Simulation summary

With r2SCAN+U, we obtain for Ag₂Mn₃O₈ (C2/m) a mean Bader basin volume (Ag) of 16.2 Å³, a mean Bader basin volume (Mn) of 6.7 Å³ and a mean Bader basin volume (O) of 11.7 Å³. With r2SCAN+rVV10, we obtain for GeSbSe (Pnna) a mean Bader charge (Ge) of 0.46 e, a mean Bader charge (Sb) of 0.11 e and a mean Bader charge (Se) of -0.57 e. With DFT (r2SCAN), we obtain for CaCo₂GeP (I4mm) a mean Bader basin volume (Ca) of 12.5 Å³, a mean Bader basin volume (Co) of 12.8 Å³, a mean Bader basin volume (Ge) of 18.6 Å³ and a mean Bader basin volume (P) of 18.3 Å³. With r2SCAN+rVV10, we obtain for NaNdTe₂ (R-3m) (remark: 4f levels left out) an energy above hull of 0.0 meV/atom, a density of 5.34 g/cm³ and a formation energy with spin-orbit coupling of -1.565 eV/atom.